DFT results

With r²SCAN, we obtain for TiGe2N4 (P63/mmc) a net magnetization of 0.00 μB/atom.
With r²SCAN, we obtain for SmMn2Ge2 (P21/m) a volume per atom of 19.0 A^3/atom.
With r²SCAN, we obtain for FeHgSn2 (Aea2) a net magnetization of 0.00 μB/atom.
Calculations on CSb7 (P-3m1) with r2SCAN+rVV10 yield a density ρ of 6.34 g/cc, an energy above the lowest-energy combination of other phases of 9 meV/atom, an atomization energy per atom of 3.40 eV/atom and an electronic density of states at the Fermi level N(EF) of 0.06 per eV per atom.
With r²SCAN, we obtain for Co12Mn2P7 (P2_1/m) a largest site-resolved magnetic moment of 3.91 μ_B, a saturation magnetization of 0.64 T, an abs(P(EF)) of 28 % and an energy change from FM to the most stable non-FM ordering of 25 meV per magnetic atom.
With r²SCAN, we obtain for C2Mn2ScTm (P-4m2) (remark: 4f moments left out) a largest site-resolved magnetic moment of 2.78 μ_B, a saturation magnetization of 0.00 T, an abs(P(EF)) of 0.00 % and an energy change from FM to the most stable non-FM ordering of -182 meV per magnetic atom.
Calculations on Se6Sn2Zr (C2/c) with r2SCAN+rVV10 yield a net magnetization of 0.00 μB/atom.
With r²SCAN, we obtain for a (111)-oriented Ga3Pt2Si surface (Pn-3m) a surface energy of 1.00 J m-2.